Q: What does DFT (r2SCAN) give for the (001) anatase hafnium oxide surface (space group I4$_{1}$/amd, no. 141) (10.5 Å film)?
A: The E$_{vac}$ − E$_{VBM}$ is 6.16 eV.

Q: What does PBE0@PBE give for a (100) slab of barium zirconate (BaZrO$_{3}$) (space group I4/mcm, no. 140) (11.9 Å film)?
A: The E$_{vac}$ − E$_{VBM}$ is 7.44 eV.

Q: What does HSE06@PBE give for a (11-20) film of YAlO3 (about 11 Å thick (on the ordered crystal's own axes), with S for the outermost O)?
A: The E$_{vac}$ − E$_{VBM}$ is 8.24 eV.

Task: estimate the LAK result for the (11-20) InCsO$_{2}$ surface (space group P6$_{3}$/mmc, no. 194) (8.5 Å film).
Answer: E$_{vac}$ − E$_{VBM}$ 3.65 eV

Task: estimate the r2SCAN+rVV10 result for a sheet of Bi$_{2}$ScSbTe$_{6}$ (remark: doubtful).
Answer: E$_{vac}$ − E$_{VBM}$ 5.21 eV

Q: What does DFT (r2SCAN) give for a sheet of Sb$_{2}$Ge$_{3}$O$_{9}$?
A: The E$_{vac}$ − E$_{VBM}$ is 6.68 eV.

Task: estimate the PBE+D3(BJ) result for the (11-20) Zn$_{2}$CdSSe$_{2}$ surface (space group P3m1, no. 156) (10.1 Å film).
Answer: E$_{vac}$ − E$_{VBM}$ 5.74 eV

Q: What does DFT (PBEsol) give for the (11-20) GeSnSSe surface (space group R3m, no. 160) (8.0 Å film)?
A: The E$_{vac}$ − E$_{VBM}$ is 4.73 eV.

In the lab, Bi2Te3 (R-3m) shows an ionisation energy of 5.3 eV (photoemission threshold).
Q: What does r2SCAN+D4 give for a sheet of α-bismuth telluride (1 layer)?
A: The E$_{vac}$ − E$_{VBM}$ is 5.63 eV.

Task: estimate the DFT-LDA result for the (100) surface of GeSi3 (space group Fmm2) (5.8 Å film, hydrogen-capped).
Answer: E$_{vac}$ − E$_{VBM}$ 4.99 eV

Task: estimate the DFT-LDA result for the (11-20) ordered Mg$_{0.5}$Zn$_{0.5}$O surface (space group P3m1, no. 156) (9.8 Å film).
Answer: E$_{vac}$ − E$_{VBM}$ 6.02 eV

Task: estimate the hybrid DFT (HSE06) result for substitutional Li (Li$_{\mathrm{C}}$) in a sheet of carbon (C) (2.08% Li) (remark: doubtful: the k-mesh, or the interpolation on it, may be too coarse).
Answer: E$_{vac}$ − E$_{VBM}$ 4.89 eV